Simulation summary

compound  space group  system  functional  calculated smallest direct gap [eV]
AlSCl  R3m  -  M06-HF  10.51
NbOBrI$_2$  C2/m  at 4 GPa  HSE06+D3  1.562